When a neutral vanadium antisite on the Se site (site 1 of 3) in Mo3VSe3Te5 in P3m1 (36-atom cell) is calculated with TASK, the DOS near E_F (about ±0.4 eV) is 0.207 states/eV per atom, the degree of spin polarisation around E_F is 65.24 %, the total magnetization of the cell is 10.02 Bohr magnetons and the largest atomic spin magnetic moment is 3.235 Bohr magnetons. When the point defect Rh_Fe in InFeF3 in Pm-3m (1 in 7) is calculated with DFT (r2SCAN) (remark: doubtful: the cells may differ in a second way, such as a distortion that only some of them made, so their differences needn't come from the stated change), the DOS near E_F (about ±0.4 eV) is 0.214 states/eV per atom. When the point defect Nb_Ti^{0} (next to 6 N) in Ti2Nb2CN3 in P4/mmm (32-atom cell) is calculated with hybrid DFT (HSE06), the DOS near E_F (about ±0.4 eV) is 0.357 states/eV per atom. We ran DFT (r2SCAN) on Ba2CaTaO6 in C2/m and found that its DOS near E_F (about ±0.4 eV) is 0.867 states/eV per atom. We ran optB88-vdW on the point defect Ca_Sr in SrZrPI in R3m (1 in 7) (remark: doubtful: the average over energy may be far from the value at the Fermi level itself, and can even change the other way) and found that its DOS near E_F (about ±0.4 eV) is 0.598 states/eV per atom. We ran r2SCAN+rVV10 on Cl substituting for P (9-fold site) in MgCo6P4 in P-6m2 (1 in 12) and found that its DOS near E_F (about ±0.4 eV) is 0.602 states/eV per atom. We ran DFT (r2SCAN) on Cr substituting for V in V2AlC MAX phase in P63/mmc (1 in 16) and found that its DOS near E_F (about ±0.4 eV) is 0.551 states/eV per atom. We ran r2SCAN+SOC on PtCu6Zn in P4/mmm and found that its DOS near E_F (about ±0.4 eV) is 0.281 states/eV per atom. We ran GAM on Hg substituting for Al in Zr3AlC2 MAX phase in P63/mmc (1 in 6) and found that its DOS near E_F (about ±0.4 eV) is 0.349 states/eV per atom. When La2Au3CuAl4 in P-4m2 is calculated with DFT (r2SCAN), the DOS near E_F (about ±0.4 eV) is 0.504 states/eV per atom. We ran DFT (r2SCAN) on the point defect Cu_Pt in A15 Mo3Pt (1 in 8) and found that its DOS near E_F (about ±0.4 eV) is 0.919 states/eV per atom. When Co2AuSi4 in R-3m is calculated with DFT (r2SCAN), the DOS near E_F (about ±0.4 eV) is 0.377 states/eV per atom.